Sn solute in Ag under −1.5 GPa at T = 400 °C; PBEsol barriers and modes in the five-frequency model (remark: positive pressure is hydrostatic tension); log base 10 of the solute diffusivity in square centimeters per second -14.75
Tl solute in Cu under −0.5 GPa at T = 500 °C; PBEsol barriers and modes in the five-frequency model (remark: positive pressure is hydrostatic tension); log base 10 of the solute diffusivity in square centimeters per second -13.78
Sb solute in Ag under +1 GPa at T = 350 °C; PBEsol barriers and modes in the five-frequency model (remark: positive pressure is hydrostatic tension); log base 10 of the solute diffusivity in square centimeters per second -13.89
As solute in Cu under +0.8 GPa at T = 750 °C; PBEsol barriers and modes in the five-frequency model (remark: positive pressure is hydrostatic tension); log base 10 of the solute diffusivity in square centimeters per second -10.54
Au in Cu at 575 °C and +0.4 GPa; PBEsol barriers and modes in the five-frequency model (remark: positive pressure is hydrostatic tension); log base 10 of the solute diffusivity in square centimeters per second -13.86
Tl solute in Ag under +0.2 GPa at T = 370 °C; PBEsol barriers and modes in the five-frequency model (remark: positive pressure is hydrostatic tension); log base 10 of the solute diffusivity in square centimeters per second -14.36
Sb in Rh at 770 °C and −1.5 GPa; PBEsol barriers and modes in the five-frequency model (remark: positive pressure is hydrostatic tension); log base 10 of the solute diffusivity in square centimeters per second -19.76
Pb in Cu at 300 °C and +1.5 GPa; PBEsol barriers and modes in the five-frequency model (remark: positive pressure is hydrostatic tension); log base 10 of the solute diffusivity in square centimeters per second -15.92
Sb-doped Ir (dilute limit, 800 °C); PBEsol barriers and modes in the five-frequency model; log base 10 of the solute diffusivity in square centimeters per second -21.78
Au solute in Al under +0.4 GPa at T = 245 °C; PBEsol barriers and modes in the five-frequency model (remark: positive pressure is hydrostatic tension); log base 10 of the solute diffusivity in square centimeters per second -13.61
Ge solute in Cu under +1.5 GPa at T = 495 °C; PBEsol barriers and modes in the five-frequency model (remark: positive pressure is hydrostatic tension); log base 10 of the solute diffusivity in square centimeters per second -13.78
Sn-doped Cu (dilute limit, 375 °C); PBEsol barriers and modes in the five-frequency model; log base 10 of the solute diffusivity in square centimeters per second -15.89
Sb solute in Cu under −1.5 GPa at T = 365 °C; PBEsol barriers and modes in the five-frequency model (remark: positive pressure is hydrostatic tension); log base 10 of the solute diffusivity in square centimeters per second -16.18
Sb solute in Au under −1 GPa at T = 115 °C; PBEsol barriers and modes in the five-frequency model (remark: positive pressure is hydrostatic tension); log base 10 of the solute diffusivity in square centimeters per second -17.79